First-principles data

When trigonal Pr$_{2}$O$_{3}$(0001) covered by cubic PbTe(100) is calculated with r²SCAN+rVV10, the work of separation is 0.577 J/m², the shortest distance across is 2.43 Å and the interface dipole is 0.463 eV.

We ran DFT-r2SCAN on the Ge(001)/Y$_{5}$Si$_{3}$ interface and found that its interface energy is -0.557 J/m².